When Ge_Si-Hf_Si in beta-silicon nitride (charge -1, spin 1/2, about C1 symmetry, nucleus: Si with 4 N at 1.68 to 1.78 Å, 2.89 Å from the atom with the most spin, the higher in isotropic coupling's size of 2 such) is calculated with HSE06 (remark: this charge is never the stable one; the isotropic part lacks core polarization), the ²⁹Si Fermi contact term is 1.79 MHz and the anisotropic ²⁹Si hyperfine constant b (A∥ = a + 2b) is -6.75 MHz. We ran HSE06 on Au on Si's site next to Se on Si's site in diamond cubic Si (Fd-3m) (charge 0, spin 1/2, about Cs symmetry, nucleus: Si with 4 Si at 2.36 to 2.37 Å, 3.79 Å from the atom with the most spin, mean of 2 alike) (remark: sensitive to the k-mesh; the isotropic part lacks core polarization) and found that its ²⁹Si Fermi contact term is -24.9 MHz and its anisotropic ²⁹Si hyperfine constant b (A∥ = a + 2b) is -3.93 MHz. When Ti_Hf-H_i in zircon-type hafnium silicate (charge 0, spin 1/2, about C1 symmetry, nucleus: Si with 4 O at 1.60 to 1.69 Å, 3.86 Å from the atom with the most spin) is calculated with HSE06 (remark: the isotropic part lacks core polarization), the ²⁹Si Fermi contact term is -1.47 MHz and the anisotropic ²⁹Si hyperfine constant b (A∥ = a + 2b) is -0.34 MHz. When Tc on Si's site in α-quartz SiO2 (P3221) (charge +1, spin 1, about C2 symmetry, nucleus: Si with 4 O at 1.59 to 1.67 Å, 3.21 Å from the atom with the most spin, mean of 2 alike) is calculated with r²SCAN on HSE06 geometries (remark: the isotropic part lacks core polarization), the ²⁹Si Fermi contact term is -8.57 MHz and the anisotropic ²⁹Si hyperfine constant b (A∥ = a + 2b) is -1.07 MHz. We ran r²SCAN on HSE06 geometries on Sc_Si-Si_C in 4H-silicon carbide (P63mc) (4H polytype, charge 0, spin 1/2, on the quasi-cubic site of C and the quasi-cubic site of Si, about C3v symmetry, nucleus: Si with 4 C at 1.88 to 1.96 Å, 6.77 Å from the atom with the most spin) (remark: the isotropic part lacks core polarization) and found that its ²⁹Si Fermi contact term is -12.3 MHz and its anisotropic ²⁹Si hyperfine constant b (A∥ = a + 2b) is -1.43 MHz.